[PBE+SOC] gallium(II) sulfide, 2D form, +0.75% in-plane uniaxial strain perpendicular to the shortest lattice vector: VBM depth below vacuum = 6.25 eV
[HSE06@PBE] Bi4SeTe5, sheet, +2.4% uniaxial strain in its plane, at right angles to a shortest lattice vector: VBM depth below vacuum = 5.55 eV
[DFT (PBEsol)] molybdenum disulfide, 2D form, uniaxial strain of +1.5% parallel to the shortest primitive vector: VBM depth below vacuum = 6.00 eV
[r2SCAN meta-GGA] Bi3SbTe6, 2D form: VBM depth below vacuum = 5.43 eV
[LAK] tungsten ditelluride, 2D form: VBM depth below vacuum = 4.71 eV
[DFT (PBE)] mercuric iodide, 2D form: VBM depth below vacuum = 6.21 eV
[r2SCAN meta-GGA] BiSbSeTe2, 2D form, +3% in-plane uniaxial strain perpendicular to the shortest lattice vector: VBM depth below vacuum = 5.37 eV
[DFT (PBE)] ordered Sn0.5Ge0.5Se, 2D form, +0.8% in-plane uniaxial strain perpendicular to the shortest lattice vector (remark: doubtful: the k-points may have missed a band edge, or a crossing of bands): VBM depth below vacuum = 4.39 eV
[rev-vdW-DF2] ordered SnSe0.5Te0.5, 2D form: VBM depth below vacuum = 4.23 eV
[DFT (PBE)] ordered PtSe1.5S0.5, 2D form: VBM depth below vacuum = 5.81 eV
[DFT (PBE)] In5GaSe6, sheet, +2.4% biaxial strain in its plane: VBM depth below vacuum = 5.83 eV
[DFT (PBEsol)] InSbSeTe2, 2D form, same cell size and shape as BiSbSeTe2 (remark: doubtful): VBM depth below vacuum = 5.45 eV
[DFT-LDA] tin monoxide, 2D form: VBM depth below vacuum = 5.70 eV
[DFT (PBE)] Ti3SeS5, sheet, on the lattice of Hf3SeS5 (remark: doubtful): VBM depth below vacuum = 6.09 eV
[PBE+SOC] SrBi2Se4, sheet: VBM depth below vacuum = 6.03 eV
[MS2] SnGeS2Se2, sheet, +1% uniaxial strain along a shortest lattice vector: VBM depth below vacuum = 6.17 eV
[DFT (PBE)] bismuth chloride, 2D form: VBM depth below vacuum = 7.92 eV
[HSEsol] Ga4Se3S, sheet: VBM depth below vacuum = 6.54 eV
[DFT (PBEsol)] WSSe, 2D form, under an in-plane biaxial strain of -1% (remark: doubtful): VBM depth below vacuum = 5.79 eV
[SCAN] CrAsS4, 2D form (remark: not the ground state): VBM depth below vacuum = 6.37 eV
[SCAN] gallium telluride, 2D form: VBM depth below vacuum = 5.47 eV
[DFT (PBE)] BiInSe3, 2D form, uniaxial strain of +3.6% in the sheet plane, transverse to the shortest primitive vector, no Poisson relaxation: VBM depth below vacuum = 5.87 eV
[r²SCAN+rVV10] LaOBiS2, 2D form, under an in-plane biaxial strain of +1%: VBM depth below vacuum = 5.51 eV
[rSCAN] Cd2SbI, sheet (remark: doubtful): VBM depth below vacuum = 4.26 eV